Simulation summary

Compound	Space group	System	Method	Result
monoclinic CaCuScTe3	No. 11	-	HSE06 + SOC	equilibrium electron-hole pair density of the undoped crystal at 300 K 1.8e+13 cm^-3
rhombohedral BaAg2Au	No. 166	197Au Mössbauer spectrum	r²SCAN	QS(Au) 2.82 mm/s; EFG tensor eigenvalue Vzz for Au 26.6 ×10²¹ V/m²; (Vxx − Vyy)/Vzz at the Au site 0.00